At the DFT (PBEsol) level, IrRu5 [Amm2] shows a cell volume per atom of 13.4 Å³/atom.